Computed values

DFT-r2SCAN predicts that Pd8GaSb2 (#12) has a Sb 5s electron count per atom (filled states) of 1.5, a normalized first moment of the occupied Sb 5s projected density of states about EF of -10.30 eV, a Sb 5p electron count per atom (filled states) of 3.2 and a normalized first moment of the occupied Sb 5p projected density of states about EF of -4.52 eV. DFT-r2SCAN predicts that Mg2Pt3Zn (Cmmm) has a Pt 5d electron count per atom (filled states) of 9.4, a normalized first moment of the occupied Pt 5d projected density of states about EF of -3.30 eV, a Zn 3d electron count per atom (filled states) of 10 and a normalized first moment of the occupied Zn 3d projected density of states about EF of -7.33 eV. r2SCAN+U+rVV10 gives K5V3Cl12 (#189) a minimum vanadium–chlorine bond distance d_min of 2.44 Å and a minimum potassium–chlorine bond distance d_min of 3.05 Å. DFT-HSE06 predicts that KLiRhCl6 (#149) has a calculated band-gap energy of 1.27 eV. DFT-r2SCAN gives LaGeN2 (C2/c) a minimum germanium–nitrogen bond distance d_min of 1.86 Å and a minimum lanthanum–nitrogen bond distance d_min of 2.36 Å. DFT-r2SCAN gives V2MnCoIr2Al2 (P-4m2) a Js of 0.046 T and a spin polarization at EF of 42 %. DFT-r2SCAN gives MgZn3O4 (#31) a B0 of 143 GPa. DFT-r2SCAN gives Ba4EuPd3O12 (#12) a D(EF) of 0.15 per eV per atom. r2SCAN+rVV10 gives In4BiTe2 (I41/amd) a magnitude of e²qQ/h at the Bi site of 309 MHz, a highest-frequency Bi NQR line of 51.5 MHz, a principal EFG component Vzz at the Te site of 19.0 ×10²¹ V/m² and a quadrupole asymmetry parameter for tellurium of 0.24. DFT-r2SCAN predicts that Y5Ir2Bi (#140) has a bulk resistivity times mean free path along the axis where the product is largest of 26.7 ×10⁻¹⁶ Ω m² and a degree of spin polarization of the current of -18 %. DFT-HSE06 gives Ba2SrThSe7 (Imm2) a calculated band-gap energy of 1.53 eV. DFT-r2SCAN gives BaMg4Ag2 (#166) a bulk resistivity times mean free path along the axis where the product is largest of 43.5 ×10⁻¹⁶ Ω m². r2SCAN+U gives Fe5Sb(PO4)6 (#1) an average atomic basin volume of iron from Bader analysis of 8.9 Å3, an average atomic basin volume of antimony from Bader analysis of 8.7 Å3, an average atomic basin volume of phosphorus from Bader analysis of 2.8 Å3 and an average atomic basin volume of oxygen from Bader analysis of 15.3 Å3. r2SCAN+rVV10 gives Ba2InGa2As4 (#12) a L* of 68, a CIELAB a* of -1, a CIE b* of -6 and a CIELAB chroma of 6. DFT-r2SCAN predicts that Y3Pt2Sn3 (P-62m) has a reflectance dip wavelength of 520 nm and a reflectance at the dip of 49 %. DFT-r2SCAN predicts that Zr3Al4C6 (#166) (remark: metallic, and in good metals electrons carry most of the heat) has an electronic thermal conductivity κe at 300 K estimated using the Wiedemann-Franz law of 20 W/m-K, a B/G ratio of 1.39, a longitudinal wave velocity of 9.05 km/s, a transverse elastic wave velocity vt of 5.48 km/s, an average sound speed v_avg of 6.06 km/s, a Debye temperature (ΘD) of 784 K and a lower limit of lattice thermal conductivity of 2.1 W/m-K.